[LAK ΔSCF on r2SCAN geometries] amorphous phase of In-Ga-Zn-O with 1:1:2 cation stoichiometry, O atom (neighbours Ga at 1.85 Å (which has 4 O), Zn at 1.99 Å (3 O), Zn at 2.07 Å (3 O), Zn at 2.10 Å (4 O); 2.45 Å from the defect) at an O vacancy (charge 0; the missing O was bonded to 1 Ga and 3 Zn; nearest metals Ga at 1.4 Å, Zn at 1.7 Å, Zn at 1.7 Å, Zn at 2.3 Å and Zn at 3.3 Å) (remark: not checked against measurements; a learned potential made the glass): XPS chemical shift ΔEb of the O 1s level relative to its mean in the defect-free film = 0.14 eV